Within CCSD(T)//ωB97X-D3(BJ), the gas-phase ion-pair formation e⁻ + CoMe → Co⁺ + CH3⁻ + e⁻ (remark: not checked against measurements; spin-contaminated) is found to have a thermochemical threshold energy at 0 K of 9.89 eV.

Within PBE0-D3(BJ)//ωB97X-D3(BJ), the gas-phase dissociative ionization e⁻ + FeI2(CO)4 → FeI2(CO)3⁺ (rearranged) + CO + 2 e⁻ (remark: not checked against measurements; a ground state's spin is unsure; lacks the spin-orbit correction) is found to have a thermochemical threshold energy at 0 K of 9.77 eV.

the gas-phase dipolar dissociation e⁻ + RhBr(CO)2 → RhBr(CO)⁻ + CO⁺ + e⁻ was studied in ωB97M-V//ωB97X-D3(BJ) (remark: not checked against measurements), where its thermochemical threshold energy at 0 K equals 13.06 eV.

the gas-phase dissociative electron attachment e⁻ + BMe3(OH2) → BMe2(OH2)⁻ (as loosely held pieces) + CH3 was studied in r²SCAN-D4//ωB97X-D3(BJ) (remark: not checked against measurements), where its thermochemical threshold energy at 0 K equals 3.62 eV.

Within ωB97M-V//ωB97X-D3(BJ), the gas-phase reaction e + MoBr(CO)2 → Mo(CO)2 + Br⁺ + 2e (remark: not checked against measurements; a ground state's spin is unsure) is found to have a thermochemical threshold energy at 0 K of 15.51 eV.

Within ωB97M-V//ωB97X-D3(BJ), the gas-phase dissociative ionization e⁻ + GaMe2F → GaMe2⁺ + F + 2 e⁻ (remark: not checked against measurements) is found to have a thermochemical threshold energy at 0 K of 11.70 eV.

the gas-phase dissociative electron attachment e⁻ + HfCpH3 → HfCpH2⁻ + H was studied in r²SCAN-D4//ωB97X-D3(BJ) (remark: not checked against measurements; a ground state's spin is unsure), where its thermochemical threshold energy at 0 K equals 2.86 eV.

Within B2GP-PLYP-D3(BJ)//ωB97X-D3(BJ), the gas-phase dissociative electron attachment e⁻ + AlCl2(StBu) → AlCl2⁻ + StBu (remark: not checked against measurements) is found to have a thermochemical threshold energy at 0 K of 1.58 eV.

Within B2GP-PLYP-D3(BJ)//ωB97X-D3(BJ), the gas-phase ion-pair formation e⁻ + iPrCpH → C8H11⁺ (SMILES C[C](C)C1=CC=CC1) + H⁻ + e⁻ (parent molecule: 1-isopropylcyclopentadiene) (remark: not checked against measurements) is found to have a thermochemical threshold energy at 0 K of 8.91 eV.

Within r²SCAN-D4//ωB97X-D3(BJ), the gas-phase ion-pair formation e⁻ + BMe(OiPr) → B(OiPr)⁺ + CH3⁻ + e⁻ (remark: not checked against measurements) is found to have a thermochemical threshold energy at 0 K of 10.91 eV.

Within PBE0-D3(BJ)//ωB97X-D3(BJ), the gas-phase dissociative electron attachment e⁻ + WHF4 → WF4 + H⁻ (remark: not checked against measurements) is found to have a thermochemical threshold energy at 0 K of 1.78 eV.

dissociative ionization of gaseous SiH2(NiPr2) by electron impact to give SiH2, rearranged NiPr2⁺ and 2 outgoing electrons was studied in PBE0-D3(BJ)//ωB97X-D3(BJ) (remark: not checked against measurements), where its thermochemical threshold energy at 0 K equals 8.18 eV.

I⁻ production by DEA to gas-phase HfI3 with HfI2 as the neutral fragment was studied in r²SCAN-D4//ωB97X-D3(BJ) (remark: not checked against measurements), where its thermochemical threshold energy at 0 K equals 0.88 eV.

the gas-phase dissociative electron attachment e⁻ + GaBr3(NHMe2) → GaBr2(NHMe2) + Br⁻ was studied in PBE0-D3(BJ)//ωB97X-D3(BJ) (remark: not checked against measurements), where its thermochemical threshold energy at 0 K equals 0.58 eV.

Within CCSD(T)//ωB97X-D3(BJ), the gas-phase EI fragmentation pathway Ga(O2CH)2 + e⁻ → [Ga(O2CH)]⁺ + O2CH + 2e⁻ (remark: not checked against measurements) is found to have a thermochemical threshold energy at 0 K of 11.84 eV.

Within PBE0-D3(BJ)//ωB97X-D3(BJ), the gas-phase dissociative ionization e⁻ + SnCl2(OH)2 → SnCl2(OH) + OH⁺ + 2 e⁻ (remark: not checked against measurements) is found to have a thermochemical threshold energy at 0 K of 16.44 eV.

the gas-phase dissociative ionization e⁻ + CH2OMe → OCH3 + CH2⁺ + 2 e⁻ (parent molecule: methoxymethyl radical) was studied in PBE0-D3(BJ)//ωB97X-D3(BJ) (remark: not checked against measurements), where its thermochemical threshold energy at 0 K equals 14.55 eV.

electron-impact ion-pair formation from gas-phase RhH(PF3) giving Rh(PF3)⁺ and H⁻ was studied in B2GP-PLYP-D3(BJ)//ωB97X-D3(BJ) (remark: not checked against measurements), where its thermochemical threshold energy at 0 K equals 10.15 eV.

Within B2GP-PLYP-D3(BJ)//ωB97X-D3(BJ), the gas-phase dissociative ionization e⁻ + BClI → BI + Cl⁺ + 2 e⁻ (remark: not checked against measurements) is found to have a thermochemical threshold energy at 0 K of 16.67 eV.

the gas-phase dissociative ionization e⁻ + MoCl4(OMe) → MoCl4 + OCH3⁺ (rearranged) + 2 e⁻ was studied in PBE0-D3(BJ)//ωB97X-D3(BJ) (remark: not checked against measurements), where its thermochemical threshold energy at 0 K equals 9.48 eV.

Within ωB97M-V//ωB97X-D3(BJ), the gas-phase dissociative ionization e⁻ + ZnEt(nPr) → ZnEt⁺ + nPr + 2 e⁻ (remark: not checked against measurements) is found to have a thermochemical threshold energy at 0 K of 9.83 eV.

Within ωB97M-V//ωB97X-D3(BJ), the gas-phase dissociative ionization e⁻ + Hf(MeCp)Me → Hf(MeCp) + CH3⁺ + 2 e⁻ (remark: not checked against measurements; spin-contaminated) is found to have a thermochemical threshold energy at 0 K of 12.87 eV.

Within r²SCAN-D4//ωB97X-D3(BJ), the gas-phase ion-pair formation e⁻ + RuS3 → RuS2⁺ (rearranged) + S⁻ + e⁻ (remark: not checked against measurements; the double hybrid and the other functionals disagree) is found to have a thermochemical threshold energy at 0 K of 10.29 eV.

the gas-phase dissociative ionization e⁻ + tBuSH → CH3C(CH2)(CH3)SH⁺ (rearranged) + H + 2 e⁻ (parent molecule: tert-butanethiol) was studied in ωB97M-V//ωB97X-D3(BJ) (remark: not checked against measurements), where its thermochemical threshold energy at 0 K equals 10.41 eV.